According to r2SCAN meta-GGA, a dilute O solute on N's site in antiperovskite Mn4N [Pm-3m] (remark: with a chemical potential of -1.55 eV for the replaced atom) has a solution energy referenced to the solute's elemental chemical potential of -2.43 eV.
At the r2SCAN meta-GGA level, the beta-Sn (100) surface [I41/amd, no. 141] (Sn termination above Sn) shows an E_vac − EF of 4.2 eV. Experimentally, it has a work function of 4.4 eV ((100) face).
At the HSE06 hybrid DFT level, the CdZnSi2As4 (110) surface [I-4, no. 82] (As termination above ZnSi, from the bulk band edges) shows an E_vac − E_VBM of 5.5 eV.
According to r²SCAN+rVV10 with HSE06 band edges, a Sn interstitial in cubic antiperovskite Sr3SnO (at the chemical potential limit most favorable to the defect) (remark: further charges may be stable) has a formation energy (EF = Eg/2) of 3.17 eV.
According to r²SCAN with HSE06 band edges, H at an interstitial site in SrMgF4 [Cmc21, no. 36] (at the chemical potential limit most favorable to the defect) has a formation energy in the +1 charge state with the Fermi level at the valence band maximum of -3.50 eV, a formation energy in the 0 charge state with the Fermi level at the valence band maximum of 3.27 eV and a formation energy in the -1 charge state with the Fermi level at the valence band maximum of 9.09 eV.
According to r2SCAN meta-GGA, a neutral Nb vacancy in Ba4Nb2O9 [P63/m] (Nb-rich) has a defect formation energy without geometry optimisation of 17.97 eV and a net magnetic moment change Δμ of 1 μ_B.
At the r²SCAN+rVV10 level, the Mg2AuAlSe4 (001) surface [I-42m, no. 121] (a half layer of Mg termination above 2 Se) shows a specific surface energy of 0.6 J m-2.
According to r2SCAN meta-GGA, interstitial Si diffusion in wurtzite AlN (4+ charge state) (remark: r2SCAN's barrier changed by +0.40 eV from the smaller supercell to the larger, so it may not be converged in the cell's size; this method missed its lab check) has a migration barrier in the (0 0 1) plane of 2.81 eV.